Simulation summary

We ran DFT (PBEsol) on the fcc Cu Σ5(310)[001] symmetric tilt grain boundary with substitutional Ni (one Ni atom per 0.20 nm² of boundary, pulled along its normal at 0 K with the lateral lattice held, 40-site bicrystal 3.6 Å across at its narrowest with boundaries 12 Å apart, strain counted from the clean bicrystal's length, tension positive) (remark: the boundary hardly binds this guest, so it's unlikely to reach this coverage; not fully relaxed) and found that its stress along the loading direction at 16.5% strain is 12.3 GPa, its stress along the loading direction at 18% strain is 12.2 GPa, its stress along the loading direction at 21% strain is 11.6 GPa and its stress along the loading direction at 24% strain is 10.7 GPa.
When a perfect crystal of fluorite CoSi2 (pulled normal to (111) at 0 K with the lateral lattice held and no shear, in its smallest cell, which allows no slip, tension positive) is calculated with r2SCAN meta-GGA (remark: not fully relaxed), the stress along the loading direction at 48% strain is 16.4 GPa.